First-principles data

Q: What does DFT (r2SCAN) give for the Bi4 Pb3 Pd3 (151) surface in Cmcm, no. 63?
A: The work function is 4.0 eV.

Task: estimate the DFT (r2SCAN) result for the Bi1 Hf2 Lu1 Pt3 Sn2 (100) surface in Cmc2<sub>1</sub>, no. 36.
Answer: work function 3.8 eV